First-principles data

compound; symmetry; system; theory; remark; electron capture barrier Eb (classical, CCD, initial charge state q = -1) [eV]; Marcus barrier for electron capture in charge state -1 [eV]
monoclinic HfO2; P21/c; O vacancy next to a Zr atom occupying a Hf lattice site, O site type: 4 × Hf at mean 2.20 Å, spin polarization 1 μB at q = -1 and 0 μB at q = -2; HISS; "the spin is unsure; such barriers missed their lab check, and real ones can be far lower"; 0.09; 0.09